Calculated properties

Within rev-vdW-DF2//r²SCAN+rVV10, the reaction H(g) → H(surface) on initially bare ZrN(100), after adsorbing 9.5 H per nm² (0.84 nm² cell) (remark: not checked against measurements) is found to have an average reaction energy from zero to this coverage of -2.43 eV.
Within HSE06//r²SCAN+rVV10, the reaction H(surface) + HCl(g) → Cl(surface) + H2(g) on 4H-SiC(000-1), with one H on each top C atom, after replacing 6.1 H per nm² by Cl (0.98 nm² cell) (remark: r2SCAN+rVV10 missed its lab check on metals; on the hexagonally stacked one of this polytype's two terraces) is found to have an average reaction energy from zero to this coverage of 1.21 eV and an interval-averaged reaction energy (coverage from 3.1/nm² to the current coverage) of 1.44 eV.
The reaction F(g) → F(surface) on initially clean Nb(110) after adsorption of 19.6 F atoms per nm² (0.92 nm² slab cell) was studied in RPBE//r²SCAN+rVV10 (remark: r2SCAN+rVV10 missed its lab check; a rebuilt layer, which a real surface needn't reach), where its average reaction energy from zero to this coverage equals -4.97 eV.
Within rev-vdW-DF2//r²SCAN+rVV10, the reaction HCl(g) → HCl(surface, split or whole) on reconstructed (101) surface of α-cristobalite SiO2 with NH2, with 4.9 HCl per nm² adsorbed (1.63 nm² slab cell) (remark: not checked against measurements; the surface is metastable, as it has a lower form) is found to have an average reaction energy from zero to this coverage of -0.96 eV and an interval-averaged reaction energy (coverage from 3.7/nm² to the current coverage) of -1.01 eV.
Within r²SCAN+rVV10, the reaction H(surface) + HCl(g) → Cl(surface) + H2(g) on diamond(111), with one H on each top C atom, after replacing 13.7 H per nm² by Cl (0.88 nm² slab cell) (remark: this method missed its lab check on metals; this coverage is unstable against its neighbours, or a lower structure was missed) is found to have an average reaction energy from zero to this coverage of 2.11 eV and an interval-averaged reaction energy (coverage from 9.1/nm² to the current coverage) of 3.79 eV.
Within r²SCAN+rVV10, the reaction HF(g) → F(surface) + 1/2 H2(g) on initially bare Ag(100), after adsorbing 18.1 F per nm² (1.33 nm² cell) (remark: this method missed its lab check; a rebuilt layer, which a real surface needn't reach) is found to have an average reaction energy from zero to this coverage of 0.15 eV.
The reaction HF(g) → HF(surface, split or whole) on initially clean α-Al2O3(0001) surface after adsorption of 7.3 HF molecules per nm² (1.37 nm² slab cell) was studied in rev-vdW-DF2//r²SCAN+rVV10 (remark: not checked against measurements; a rebuilt layer, which a real surface needn't reach), where its interval-averaged reaction energy (coverage from 5.1/nm² to the current coverage) equals -1.75 eV.
Within RPBE//r²SCAN+rVV10, the reaction O(g) → O(surface) on initially bare RuAl(110), after adsorbing 4.0 O per nm² (1.00 nm² cell) (remark: r2SCAN+rVV10 missed its lab check; a rebuilt layer, which a real surface needn't reach; r2SCAN+rVV10's magnetism here may be an artefact) is found to have an average reaction energy from zero to this coverage of -6.06 eV.
Within rev-vdW-DF2//r²SCAN+rVV10, the reaction HCl(g) → HCl(surface, split or whole) on GaAs(110) (initially clean) + 4.4 HCl(ads) per nm² (1.35 nm² slab cell) (remark: r2SCAN+rVV10 missed its lab check on metals) is found to have an average reaction energy from zero to this coverage of -1.25 eV and an interval-averaged reaction energy (coverage from 2.2/nm² to the current coverage) of -1.30 eV.
Within rev-vdW-DF2//r²SCAN+rVV10, the reaction O(surface) + 2 HF(g) → 2 F(surface) + H2O(g) on rearranged form of fluorinated wurtzite ZnO(10-10), with F, after replacing 3.0 O per nm² by 2 F each (1.34 nm² cell) (remark: not checked against measurements; a rebuilt layer, which a real surface needn't reach) is found to have an average reaction energy from zero to this coverage of -0.81 eV.
Within r²SCAN+rVV10, the reaction OH(surface) + HBr(g) → Br(surface) + H2O(g) on hydroxylated MgO(111), with 13.1 bridging OH per nm², after replacing 1.1 OH per nm² by Br (0.92 nm² cell) (remark: not checked against measurements) is found to have an average reaction energy from zero to this coverage of -0.40 eV.
The reaction HF(g) → HF(surface, split or whole) on fluorinated (111) surface of bixbyite Y2O3 with 3.1 bridging F atoms per nm², following adsorption of 3.1 HF per nm² (1.94 nm² slab cell) was studied in rev-vdW-DF2//r²SCAN+rVV10 (remark: not checked against measurements; a rebuilt layer, which a real surface needn't reach), where its average reaction energy from zero to this coverage equals -2.17 eV and its interval-averaged reaction energy (coverage from 2.1/nm² to the current coverage) equals -2.15 eV.